Simulation summary

When InBiS2 (C2/c) is calculated with DFT-r2SCAN, the lattice constant a is 17.14 Å, the lattice constant b is 3.657 Å, the lattice constant c is 6.702 Å, the density is 6.352 g/cm³, the mean distance to the nearest neighbour is 2.615 Å and the β of the conventional cell is 105.0 °. We ran DFT-r2SCAN on Y3Au2Ag3 (P-62m) (uniaxial [11-20] strain of +3%) and found that its lattice constant a is 7.471 Å, its lattice constant c is 3.716 Å, its density is 8.932 g/cm³, its mean distance to the nearest neighbour is 2.936 Å, its shortest distance from Y to its first shell of neighbours is 2.947 Å and its longest distance from Y to its first shell of neighbours is 3.439 Å. When FeCu3C6N6 (P-31m) (-1% biaxial strain in the (11-20) plane) is calculated with DFT-PBEsol, the lattice constant a is 6.558 Å, the lattice constant c is 6.867 Å, the density is 2.562 g/cm³, the mean distance to the nearest neighbour is 1.330 Å, the shortest distance from Fe to its first shell of neighbours is 1.857 Å and the longest distance from Fe to its first shell of neighbours is 1.857 Å. When Au6CuAl2 (C2/m) (+3.6% biaxial strain in the (001) plane) is calculated with DFT-r2SCAN, the lattice constant a is 10.60 Å, the lattice constant b is 4.892 Å, the mean distance to the nearest neighbour is 2.613 Å and the shortest distance from Al to its first shell of neighbours is 2.568 Å.